Crystal  System  Functional  Remark  Electron-impact ionisation rate coefficient for Maxwellian electrons at kT = 2 eV [m³/s]  Electron-impact ionisation rate coefficient for Maxwellian electrons at kT = 3 eV [m³/s]  Electron-impact ionisation rate coefficient for Maxwellian electrons at kT = 5 eV [m³/s]  Electron-impact ionisation rate coefficient for Maxwellian electrons at kT = 10 eV [m³/s]
gaseous iPrNH2  name: isopropylamine  binary-encounter-Bethe (BEB) theory on G0W0 levels//ωB97X-D3(BJ)  not checked against measurements  2.2e-16  1.9e-15  1.4e-14  7.7e-14